the Σ9 (114)[1-10] symmetric tilt grain boundary in CsCl-type IrAl by PBEsol + Landauer transport (remark: the same calculation in r2SCAN missed its lab check on pure metals' clean boundaries) → specific resistance 7.15 fΩ m², mean electron reflection probability 70.4 %, Landauer conductance per area 0.09849 ×10¹⁵ S/m²
Mo/Mo via interface, bcc (110) on both sides, with 7.1 H atoms/nm² at the interface, bottom-to-top order, close-packed directions parallel by PBEsol + Landauer transport (remark: the same calculation in r2SCAN missed its lab check on sharp joins of pure metals; an idealized interface) → specific resistance 0.228 fΩ m², mean electron reflection probability 21.4 %, Landauer conductance per area 0.9379 ×10¹⁵ S/m²
Σ65 (11 3 0)[001] symmetric tilt grain boundary in bcc Ta by LAK + Landauer transport (remark: the same calculation in r2SCAN missed its lab check) → specific resistance 0.686 fΩ m², mean electron reflection probability 53.6 %, Landauer conductance per area 0.7823 ×10¹⁵ S/m²
the fcc Cu(111) / Lu-terminated C15 Al2Lu(111) junction, listed from the bottom up, matched at 13:3 surface cells, strained by up to 1.7%, each crystal's close-packed rows turned from the last one's by 16° by r²SCAN + Landauer transport (remark: this method missed its lab check on sharp joins of pure metals; an idealized interface; it has moments that may be an artifact) → specific resistance 1.36 fΩ m², mean electron reflection probability (incident from the lower Cu) 67.4 %, mean electron reflection probability (incident from the upper Al2Lu) 31.1 %, Landauer conductance per area 0.3621 ×10¹⁵ S/m²
bcc Mo(110) / 3 atomic planes of Ta-terminated rock-salt TaN(111) / bcc W(110) junction, written from the bottom layer up, lattice-matched with 6:5:6 surface cells, strains up to 1.1%, close-packed rows misoriented by 19° at the lower interface and 19° at the upper by PBEsol+SOC + Landauer transport (remark: the same calculation in r2SCAN missed its lab check on sharp joins of pure metals; an idealized interface) → specific resistance 2.12 fΩ m², mean electron reflection probability (incident from the lower Mo) 74.0 %, mean electron reflection probability (incident from the upper W) 58.8 %, Landauer conductance per area 0.3126 ×10¹⁵ S/m²
Σ5(210) symmetric tilt grain boundary with tilt axis [001] in fcc silver by LAK + Landauer transport (remark: the same calculation in r2SCAN missed its lab check) → specific resistance 0.180 fΩ m², mean electron reflection probability 13.8 %, Landauer conductance per area 0.7677 ×10¹⁵ S/m²
D022 Al3Nb(112) / 7 atomic planes of N-terminated rock-salt TiN(111) / D022 Al3Nb(112) junction, stack listed bottom to top, 3:10:3 surface unit cells, maximum strain 3.1%, twist between close-packed rows of successive crystals 28° then 28°, leads aligned by PBEsol + Landauer transport (remark: the same calculation in r2SCAN missed its lab check on sharp joins of pure metals; an idealized interface; sensitive to the cell, as the crystal has few channels; a lower structure may exist) → specific resistance 20.7 fΩ m², mean electron reflection probability 69.5 %, Landauer conductance per area 0.03350 ×10¹⁵ S/m²
(33-61)[1-100] STGB in hcp Ru by PBEsol + Landauer transport (remark: the same calculation in r2SCAN missed its lab check) → specific resistance 0.339 fΩ m², mean electron reflection probability 33.5 %, Landauer conductance per area 0.9892 ×10¹⁵ S/m²
(133) twin in C54-type TiSi2, in the a<b<c setting by r²SCAN + Landauer transport (remark: this method missed its lab check on pure metals' clean boundaries) → specific resistance 1.77 fΩ m², mean electron reflection probability 52.4 %, Landauer conductance per area 0.2963 ×10¹⁵ S/m²
asymmetric 46.4° grain boundary (12 -11 5)/(16 -3 -5) (Σ29) in CsCl-type RhAl by r²SCAN + Landauer transport (remark: this method missed its lab check on pure metals' clean boundaries; a form of nearly equal energy has another resistance) → specific resistance 4.53 fΩ m², mean electron reflection probability (incident from the (12 -11 5) grain) 65.2 %, mean electron reflection probability (incident from the (16 -3 -5) grain) 67.4 %, Landauer conductance per area 0.1464 ×10¹⁵ S/m²
the bcc Mo(110) / FeB-type HfSi(010) junction, listed from the bottom up, matched at 10:2 surface cells, strained by up to 2.8%, each crystal's close-packed rows turned from the last one's by 4° by r²SCAN + Landauer transport (remark: this method missed its lab check on sharp joins of pure metals; an idealized interface; may not be converged; a lower structure may exist) → specific resistance 6.08 fΩ m², mean electron reflection probability (incident from the lower Mo) 89.6 %, mean electron reflection probability (incident from the upper HfSi) 54.1 %, Landauer conductance per area 0.1183 ×10¹⁵ S/m²
hcp Ru(0001) / B20 PdAl(001) junction, bottom-to-top order, 15:4 surface-cell match, maximum strain 1%, 7° twist between close-packed rows of successive crystals by r²SCAN + Landauer transport (remark: this method missed its lab check on sharp joins of pure metals; an idealized interface) → specific resistance 3.67 fΩ m², mean electron reflection probability (incident from the lower Ru) 88.5 %, mean electron reflection probability (incident from the upper PdAl) 53.2 %, Landauer conductance per area 0.1931 ×10¹⁵ S/m²
Σ19 (32-50) twin boundary in WC-type MoP by r²SCAN + Landauer transport (remark: this method missed its lab check on pure metals' clean boundaries) → specific resistance 2.68 fΩ m², mean electron reflection probability 61.7 %, Landauer conductance per area 0.2305 ×10¹⁵ S/m²
Σ53 (6-41)[11-2] symmetric tilt grain boundary in fcc Ir by PBEsol + Landauer transport (remark: the same calculation in r2SCAN missed its lab check) → specific resistance 0.534 fΩ m², mean electron reflection probability 52.2 %, Landauer conductance per area 0.9781 ×10¹⁵ S/m²
FeB-type TiSi 93° (-1 -1 0)/(1 4 -3) asymmetric GB by r²SCAN + Landauer transport (remark: this method missed its lab check on pure metals' clean boundaries; a lower structure may exist) → specific resistance 5.71 fΩ m², mean electron reflection probability (incident from the (-1 -1 0) grain) 58.1 %, mean electron reflection probability (incident from the (1 4 -3) grain) 58.7 %, Landauer conductance per area 0.1023 ×10¹⁵ S/m²
W/W via interface, bcc (110) on both sides, with 7 H atoms/nm² at the interface, bottom-to-top order, close-packed directions parallel by LAK + Landauer transport (remark: the same calculation in r2SCAN missed its lab check on sharp joins of pure metals; an idealized interface) → specific resistance 0.587 fΩ m², mean electron reflection probability 29.1 %, Landauer conductance per area 0.4955 ×10¹⁵ S/m²